DFT results

crystal, space group, case, theory, remark, log10 of the fluorine solubility (atoms per host atom) at 100 °C, log10 of the fluorine solubility (atoms per host atom) at 400 °C, log10 of the fluorine solubility (atoms per host atom) at 800 °C
B2Ti, "P6/mmm, no. 191", "interstitial fluorine (F_i), in 1 bar HF + 1 bar H2, provided no compound precipitates", r2SCAN+rVV10 on rescaled r2SCAN geometries, not checked against measurements, -91.7, -53.1, -35.1